Calculated properties

At the r²SCAN+rVV10 level, orthorhombic Rb$_{3}$ScAs$_{2}$ (space group Ibam) shows an electrons per atom (filled shells, Rb 4p) of 6.0, a band centre from the valence band top (filled shells, Rb 4p) of -12.21 eV, an electrons per atom (filled shells, Sc 3d) of 1.7, an electrons per atom (filled shells, As 4s) of 1.7, a band centre from the valence band top (filled shells, As 4s) of -9.22 eV and an electrons per atom (filled shells, As 4p) of 4.5.

At the r2SCAN level, rhombohedral Sc$_{2}$GeSe (space group R$\bar{3}$m) shows an electrons per atom (filled shells, Se 4p) of 4.8 and a band centre from the Fermi level (filled shells, Se 4p) of -4.20 eV.

At the HSE06 level, orthorhombic Cu$_{2}$P$_{8}$Se$_{3}$I$_{2}$ (space group Pbcm) shows a calculated least direct gap of 2.22 eV, a calculated band gap with spin-orbit coupling of 2.03 eV and a calculated least direct gap with spin-orbit coupling of 2.03 eV.

According to r2SCAN, hexagonal Zr$_{2}$PtAl$_{3}$ (space group P6$_{3}$/mmc) has a states at the Fermi level per eV per atom of its element (Zr 4d) of 1.09, a states at the Fermi level per eV per atom of its element (Pt 5d) of 0.28 and a states at the Fermi level per eV per atom of its element (Al 3p) of 0.20.